According to r²SCAN, a neutral Sn_{Ge} center (site 1 of 6) in ordered Sn0.25Si0.25Ge0.5 (P3m1, no. 156) (36-atom simulation cell, with respect to the elemental phases) (remark: doubtful: it includes the strain energy of another functional's geometry) has a formation energy of -0.12 eV.
At the AM05 level, a neutral Ag_{Sc} center in AgScO2 (P63/mmc, no. 194) (32-atom simulation cell, with respect to the elemental phases) (remark: doubtful: it includes the strain energy of another functional's geometry) shows a formation energy of 9.49 eV.
According to r²SCAN, a neutral In vacancy in AlCu2InO4 (P-3m1) (32-atom cell, from the pure elements) (remark: doubtful: it includes the strain energy of another functional's geometry) has a formation energy of 5.89 eV.
At the PET-MAD-S 1.6 (machine-learned potential) level, a neutral Nb-on-Ti antisite in TiNb2Mo4 (Cm) (28-atom cell, from the pure elements) shows a formation energy of -0.02 eV.
At the MACE-MPA-0 (machine-learned potential) level, a neutral V_{Cd} center (next to 4 Se) in ordered CdSe0.5S0.5 (P-4m2, no. 115) (24-atom simulation cell, with respect to the elemental phases) shows a formation energy of 2.88 eV.
At the MACE-MPA-0 (machine-learned potential) level, a neutral V_{Al} center (site 3 of 3) in Al2O3 (R-3, no. 148) (O-rich environment, 40 atoms per supercell) shows a formation energy of 3.28 eV.
At the PET-OMAD-S (machine-learned potential) level, a neutral Ge vacancy in Si4Ge3C (P-43m) (32-atom cell, from the pure elements) shows a formation energy of 1.81 eV.
At the r2SCAN+D3(BJ) level, a neutral V_{S} center (site 3 of 7) in ordered HfPtS3.5Se0.5 (P1, no. 1) (24-atom simulation cell, with respect to the elemental phases) shows a formation energy of 2.03 eV.
According to PET-OMat-S (machine-learned potential), a neutral C_{Ge} center in Si2CGe (R3m, no. 160) (+0.5% biaxial epitaxial strain on (0001) (ordered-phase indexing), 28-atom simulation cell, elemental phases as reference) has a formation energy of -0.86 eV.
According to vdW-DF-cx, a neutral O_{i} center in ordered HfGe0.5Si0.5O4 (I-4, no. 82) (24-atom simulation cell, with respect to the elemental phases) (remark: doubtful: it includes the strain energy of another functional's geometry) has a formation energy of 1.63 eV.
At the GGA-PBEsol level, a neutral Y vacancy in YSc2N3 (P-3m1) (24-atom cell, from the pure elements) shows a formation energy of 8.68 eV.
At the GGA-PBE level, a neutral H_{i} center in wurtzite AlAs (P63mc, no. 186) (Al-rich environment, 36 atoms per supercell) shows a formation energy of 1.80 eV.
At the SCAN level, a neutral H interstitial in ZrN (P63/mmc) (36-atom cell, Zr-rich) (remark: doubtful: it includes the strain energy of another functional's geometry) shows a formation energy of 0.46 eV.
According to SevenNet-l3i5+D3(BJ) (machine-learned potential), a neutral V_{Cd} center in ordered CdSe0.5Te0.5 (P-4m2, no. 115) (32-atom simulation cell, with respect to the elemental phases) has a formation energy of 1.64 eV.
According to PBE+D3(BJ), a neutral Ge_{i} center in ordered Sn0.5Ge0.5S0.5Se1.5 (P3m1, no. 156) (24-atom simulation cell, with respect to the elemental phases) has a formation energy of -0.27 eV.
At the GGA-PBEsol level, a neutral V_{Ti} center (site 2 of 2) in ordered Hf0.5Ti0.5N (P2/m, no. 10) (24-atom simulation cell, with respect to the elemental phases) (remark: doubtful: it includes the strain energy of another functional's geometry) shows a formation energy of 2.88 eV.
At the GGA-PBEsol level, a neutral O_{i} center in CdPbSSe (R3m, no. 160) (28-atom simulation cell, with respect to the elemental phases) (remark: doubtful: it includes the strain energy of another functional's geometry) shows a formation energy of -0.70 eV.
At the GGA-PBEsol level, a neutral Sb_{In} center (next to 3 P and 1 Sb) in ordered InP0.4As0.2Sb0.4 (Cm, no. 8) (30-atom simulation cell, with respect to the elemental phases) shows a formation energy of 1.52 eV.
According to LDA, a neutral V_{Ge} center (site 1 of 2) in Ge (P43212, no. 96) (24-atom simulation cell, with respect to the elemental phases) (remark: doubtful: it includes the strain energy of another functional's geometry) has a formation energy of 2.22 eV.
According to GGA-PBEsol, a neutral H_{i} center in α-Ti (P63/mmc, no. 194) (36-atom simulation cell, with respect to the elemental phases) has a formation energy of -0.58 eV.
At the GGA-PBE level, a neutral Bi-on-Te antisite in Bi2O2Te (I4/mmm) (25-atom cell, from the pure elements) shows a formation energy of 1.42 eV.
At the revPBE+D3 level, a neutral Zn_{Si} center in ZnSiN2 (P3m1, no. 156) (36-atom simulation cell, with respect to the elemental phases) (remark: doubtful: it includes the strain energy of another functional's geometry) shows a formation energy of 1.43 eV.
According to PET-OMAD-S (machine-learned potential), a neutral Y_{Sc} center (site 1 of 2) in Sc4YN5 (Immm, no. 71) (30-atom simulation cell, with respect to the elemental phases) has a formation energy of 0.68 eV.
According to MACE-MPA-0+D3(BJ) (machine-learned potential), a neutral V_{Mo} center in ordered W0.5Mo0.5STe (P3m1, no. 156) (24-atom simulation cell, with respect to the elemental phases) has a formation energy of 2.82 eV.